Simulation summary

Compound & Symmetry & System & Method & Remark & Formation energy [eV] \\
\hline
SnCr$_{2}$ZnO$_{6}$ & R3, rhombohedral & neutral oxygen vacancy (V$_\text{O}$) (site 1 of 2), 40-atom cell, from the pure elements & GGA-PBEsol & - & 3.81 \\
AlZn$_{2}$AgAu$_{4}$ & R$\bar{3}$m, rhombohedral & neutral antisite zinc on the silver sublattice (Zn$_\text{Ag}$), 32-atom cell, from the pure elements & BEEF-vdW & doubtful: it includes the strain energy of another functional's geometry & -0.32 \\
Al$_{2}$GaPSb$_{2}$ & P3m1, trigonal & neutral gallium self-interstitial (Ga$_\text{i}$), 54-atom cell, from the pure elements & MS-PBEl & doubtful: it includes the strain energy of another functional's geometry & 1.44 \\
Bi$_{2}$Ba$_{5}$P & P$\bar{1}$, triclinic & neutral antisite bismuth on the phosphorus sublattice (Bi$_\text{P}$), 32-atom cell, from the pure elements & HSE & doubtful: it includes the strain energy of another functional's geometry & 0.54 \\